Computed values

We ran DFT (PBEsol) on tetragonal W8Al3C in P422 (remark: doubtful: the cell and its end members may not have kept one structure) and found that its mixing enthalpy with respect to I4/mcm W2Al and I4/mcm W2C is 65.29 meV atom⁻¹.